{"formula": "La2Co3", "sg": "Cmce", "xc": "r2SCAN", "net magnetization [Bohr magnetons per atom]": 0.00}
{"formula": "Y₅ScFe₁₂Os₆B₁₂", "sg": "R3̄m", "xc": "r2SCAN", "density [g cm⁻³]": 9.26, "formation energy with respect to competing phases [meV atom⁻¹]": 93, "E_coh [eV atom⁻¹]": 5.99, "N(EF) [per eV per atom]": 0.42}
{"formula": "NbMoMn₄InSn", "sg": "P4/mmm", "xc": "r2SCAN", "compression modulus [GPa]": 114}
{"formula": "BaZn₃O₄", "sg": "P2₁", "xc": "r2SCAN", "formation energy per atom [eV atom⁻¹]": -1.89}
{"formula": "Y₂TaO₅", "sg": "C2/m", "xc": "r2SCAN", "net magnetization [Bohr magnetons per atom]": 0.00}
{"formula": "ordered Ba₀.₅Sr₀.₅In₂", "sg": "Imm2", "xc": "the RPA on formation and cohesion (on r²SCAN's orbitals)", "atomisation energy per atom within the random phase approximation (RPA) [eV atom⁻¹]": 2.71}
{"formula": "TiTa₂Co₉", "sg": "P3̄m1", "xc": "r2SCAN", "density [g cm⁻³]": 11.07, "formation energy with respect to competing phases [meV atom⁻¹]": 40, "E_coh [eV atom⁻¹]": 5.36, "N(EF) [per eV per atom]": 0.70}
{"formula": "Mo4O5", "sg": "I41/amd", "case": "(001) surface", "xc": "r2SCAN", "workfunction [eV]": 4.81}
{"formula": "Mg₅Mn₃O₈", "sg": "R3̄m", "xc": "r²SCAN+U", "compression modulus [GPa]": 164}
{"formula": "AgTaS₃", "sg": "Cc", "xc": "G₀W₀@r²SCAN (with r²SCAN's spin-orbit coupling added)", "computed lowest direct energy gap at the G0W0 level including spin–orbit interaction [eV]": 1.76, "computed direct QP gap minus fundamental QP gap (G_0W_0, SOC included) [eV]": 0.27}
{"formula": "MgBe₂H₆", "sg": "C2/c", "xc": "r2SCAN", "formation energy per atom [eV atom⁻¹]": -0.14}
{"formula": "ZrCo₃", "sg": "R3̄m", "case": "(022̄1) face", "xc": "r2SCAN", "γ_surf [J m-2]": 2.26}
{"formula": "GeRuO₄", "sg": "P2₁/m", "xc": "r2SCAN", "density [g cm⁻³]": 6.61, "formation energy with respect to competing phases [meV atom⁻¹]": 3, "E_coh [eV atom⁻¹]": 5.09}
{"formula": "Be₅BO₅N", "sg": "P3m1", "xc": "HSE06", "computed band gap [eV]": 8.61}
{"formula": "LiLuO₂", "sg": "Pnma", "xc": "r2SCAN", "formation energy per atom [eV atom⁻¹]": -3.17}
{"formula": "MnP-type PtGe", "sg": "Pnma", "xc": "PBEsol", "net magnetization [Bohr magnetons per atom]": 0.00}
{"formula": "Cu₃NiO₆", "sg": "R3̄", "xc": "r²SCAN+U", "formation energy per atom [eV atom⁻¹]": -0.71}
{"formula": "NbV₃Cr₄Al₄", "sg": "P3̄m1", "xc": "r2SCAN", "compression modulus [GPa]": 119}
{"formula": "LaV3O6", "sg": "P21/c", "xc": "r²SCAN+U", "net magnetization [Bohr magnetons per atom]": 0.00}
{"formula": "Fe₂₄AsSe₃S₂₀", "sg": "Cmm2", "xc": "r2SCAN", "net magnetization [Bohr magnetons per atom]": 0.00}
{"formula": "VCoRuSi", "sg": "P4/nmm", "xc": "r2SCAN", "compression modulus [GPa]": 255}
{"formula": "RbAgFeF6", "sg": "Cccm", "xc": "r²SCAN+U", "density [g cm⁻³]": 4.15, "formation energy with respect to competing phases [meV atom⁻¹]": 30}
{"formula": "YMo₂Mn", "sg": "P1̄", "xc": "r2SCAN", "formation energy per atom [eV atom⁻¹]": 0.10}
{"formula": "SrSiF₆ (strontium fluorosilicate)", "sg": "R3̄m", "xc": "r2SCAN", "average volume per atom [Å³ per atom]": 11.6}
{"formula": "FeNiP", "sg": "P-62m", "xc": "r2SCAN", "compression modulus [GPa]": 170}
{"formula": "Pd₂Au₂MoTe₅", "sg": "P3̄", "xc": "r²SCAN+rVV10", "density [g cm⁻³]": 9.41, "formation energy with respect to competing phases [meV atom⁻¹]": 75, "E_coh [eV atom⁻¹]": 3.70, "N(EF) [per eV per atom]": 0.38}
{"formula": "Sr₂CuNiCoFeN₄", "sg": "P1̄", "xc": "r2SCAN", "site magnetic moment (max.) [μB]": 2.01, "μ_0M_s [T]": 0.00, "energy by which FM order is favored over the best competing order [meV per magnetic atom]": -85}
{"formula": "FeMoF₆", "sg": "C2/m", "xc": "r²SCAN+U", "formation energy per atom [eV atom⁻¹]": -2.69}
{"formula": "AuTaSbS5", "sg": "Pm", "xc": "r²SCAN+rVV10", "site magnetic moment (max.) [μB]": 0.36, "μ_0M_s [T]": 0.00, "unsigned degree of spin polarisation at EF [%]": 0.00, "energy by which FM order is favored over the best competing order [meV per magnetic atom]": -11}
{"formula": "ordered Hg₀.₂₅Zn₀.₇₅S", "sg": "Pmn2₁", "xc": "r2SCAN", "formation energy per atom [eV atom⁻¹]": -0.78}
{"formula": "PtAlNbO₆", "sg": "P1", "xc": "r2SCAN", "average volume per atom [Å³ per atom]": 10.4}
{"formula": "Y2TiO5", "sg": "C2/m", "case": "no spin", "xc": "r2SCAN", "formation energy per atom [eV atom⁻¹]": -3.73}